Calculated properties

compound & space group & functional & remark & alloy formation enthalpy from the R$\bar{3}$m parent compounds SrCdSbBr and BaCdSbBr [meV atom⁻¹] \\
\hline
Cd$_{2}$SrBaSb$_{2}$Br$_{2}$ & No. 10 & PET-MAD-S 1.6 (machine-learned potential) & doubtful & -0.666 \\